First-principles data

Within PBEsol on HSE06 geometries, a vacancy of O in alpha-Al2O3 [R-3c] (charge +1, spin 1/2, about C2 symmetry, nucleus: Al with 5 O at 1.84 to 1.95 Å, with the most spin, mean of 2 alike) (remark: the isotropic part lacks core polarization) is found to have a ²⁷Al Fermi contact coupling A_iso of 151 MHz and a ²⁷Al anisotropic hyperfine constant b (A∥ = a + 2b) of 12.6 MHz.
Within HSE06 hybrid DFT, a nitrogen interstitial in w-AlN (charge 0, spin 1/2, about Cs symmetry, nucleus: Al with 4 N at 1.84 to 1.87 Å, 1.84 Å from the atom with the most spin) (remark: the isotropic part lacks core polarization) is found to have a ²⁷Al Fermi contact coupling A_iso of -22.1 MHz and a ²⁷Al anisotropic hyperfine constant b (A∥ = a + 2b) of -0.68 MHz.